Task: estimate the r2SCAN+SOC result for Ni₃Cu (No. 194).
Answer: magnetocrystalline anisotropy K -0.28 MJ/m³ and magnetocrystalline anisotropy energy -0.025 meV per magnetic atom

Task: estimate the r2SCAN+SOC result for MnPd₉Al₂ (No. 123).
Answer: magnetocrystalline anisotropy K -0.030 MJ/m³ and magnetocrystalline anisotropy energy -0.032 meV per magnetic atom

Task: estimate the r2SCAN+SOC result for kutnohorite CaMn(CO₃)₂.
Answer: magnetocrystalline anisotropy K 0.0029 MJ/m³ and magnetocrystalline anisotropy energy 0.0020 meV per magnetic atom

Q: What does r2SCAN+SOC give for MgHf₃Fe₈ (No. 160)?
A: The magnetocrystalline anisotropy K is 0.18 MJ/m³, the magnetocrystalline anisotropy energy is 0.023 meV per magnetic atom, the anisotropy field B_a is 0.44 T, the hardness parameter κ is 0.46 and the theoretical (BH)_max is 200 kJ/m³.